Calculated properties

One CH4 molecule in SiO2 in non-crystalline form (at one cell's lowest site, centred 3.51 Å from the nearest atom of the undisturbed glass, closest contact H to O 2.87 Å, at rest) was studied in r2SCAN+rVV10 (remark: a learned potential made the glass), where its net molecular charge (Bader) equals 0.00 e, its longest intramolecular bond length equals 1.093 Å, its greatest distance moved by any atom of the glass equals 0.01 Å and its energy cost of deforming the glass equals 0.00 eV.